Simulation summary

NiPd2RuGe2(001) surface [P-4m2, #115], 6.5 Å film; DFT-LDA (remark: doubtful: it includes the strain energy of another functional's geometry); surface energy γ 1.56 J m-2
Ta5NbN6 [P-62m], (10-10) surface, 4.5 Å film; DFT (PBEsol); surface energy γ 3.64 J m-2
TaGaO4(010) surface [Pmc2_1, #26], 15.0 Å film; SevenNet-0 (machine-learned potential); surface energy γ 0.31 J m-2
AlGaP2(11-20) surface [R3m, #160], 7.7 Å film; PET-OMat-S+D3(BJ) (machine-learned potential); surface energy γ 1.09 J m-2